Calculated properties

DFT (PBE) run on PbAs2O6 (P-31m), (11-20) surface, 7.5 Å film finished: γ_surf = 0.6 J/m2
DFT (r2SCAN) run on Sr2LaTaAs4 (C2/m), (100) surface, 7.1 Å film (remark: doubtful: it includes the strain energy of another functional's geometry) finished: γ_surf = 1.3 J/m2
BLYP run on L12 AlZr₃, (111) slab, 7.6 Å film (remark: doubtful: it includes the strain energy of another functional's geometry) finished: γ_surf = 1.4 J/m2
PET-MAD-S 1.6 (machine-learned potential) run on FeB-type TiSi (Pnma), (001) surface, 7.5 Å film finished: γ_surf = 2.6 J/m2
DFT (PBEsol) run on L12 AuPd₃, (111) slab, 11.3 Å film finished: γ_surf = 1.5 J/m2
DFT (LDA) run on 6H-SZn, (101̄0) slab, 10.9 Å film (remark: doubtful: it includes the strain energy of another functional's geometry) finished: γ_surf = 1.0 J/m2
PBE+U run on CdZn₂S₃ (cadmium zinc sulfide) (I4̄m2, No. 119), (100) slab, 7.9 Å film (remark: doubtful: it includes the strain energy of another functional's geometry) finished: γ_surf = 0.4 J/m2
SevenNet-0 (machine-learned potential) run on Al₂AsInSb₂ (P3m1, No. 156), (112̄0) slab, 8.7 Å film finished: γ_surf = 0.4 J/m2
RPBE run on Li-Ag-In-Bi compound Li₄Ag₂InBi (R3m, No. 160), (112̄0) slab, 11.6 Å film (remark: doubtful: it includes the strain energy of another functional's geometry) finished: γ_surf = 0.6 J/m2
DFT (PBE) run on Fe-Co compound Fe₂Co (Fmmm, No. 69), (001) slab, 12.1 Å film finished: γ_surf = 2.5 J/m2
DFT (PBE) run on kotulskite (PdTe) (P6₃/mmc, No. 194), (112̄0) slab, 6.3 Å film finished: γ_surf = 0.4 J/m2
PET-OMat-S (machine-learned potential) run on AsPSiZn (R3m, No. 160), (112̄0) slab, 3.8 Å film finished: γ_surf = 0.5 J/m2
PBE+D3(BJ) run on AlAsInSb (R3m, No. 160), (112̄0) slab, 8.6 Å film (remark: doubtful: it includes the strain energy of another functional's geometry) finished: γ_surf = 0.5 J/m2
DFT (PBE) run on Mn-Fe-Co-Ni compound MnFe₂CoNi₂ (P2/m, No. 10), (001) slab, 18.3 Å film finished: γ_surf = 1.8 J/m2
MACE-MPA-0 (machine-learned potential) run on face-centered cubic Pd, (111) slab, 13.4 Å film finished: γ_surf = 1.3 J/m2; vs experimental value: Pd (fcc, Fm-3m): mean surface energy 2.1 J/m²
DFT (r2SCAN) run on Co-Ni compound CoNi₂ (P3̄m1, No. 164), (0001) slab, 12.0 Å film (remark: doubtful: it includes the strain energy of another functional's geometry) finished: γ_surf = 2.0 J/m2